DFT results

crystal & symmetry & method & average volume per atom [Å³ per atom] \\
\hline
HgCrO4 & Cmcm & DFT-r2SCAN & 15 \\